Simulation summary

Compound  Case  Functional  Remark  Result
O adatom on the Si-terminated PtSi(011) surface  axes b < a < c, the most weakly bound atom of an adsorbed layer of 5.1 O atoms/nm² (4 per cell), with the others left on the surface, most stable site  rev-vdW-DF2  the layer reconstructs the surface, and other reconstructions may be lower  h_O above the clean-surface top atomic plane 1.55 Å; d_min(O–Si) 1.67 Å; minimum separation between this O and the remaining O adatoms 2.87 Å; Bader charge of the oxygen atom -1.56 e
the transition state for diffusion of O into the Pd(111) surface  the most weakly bound atom of an adsorbed layer of 5.0 O atoms/nm² (3 per cell), with the others left on the surface, between its most stable site on the surface and that up to 2.15 Å deep  rev-vdW-DF2  -  h_O above the clean-surface top atomic plane 0.19 Å; d_min(O–Pd) 1.87 Å; minimum separation between this O and the remaining O adatoms 3.80 Å; Bader charge of the oxygen atom -0.76 e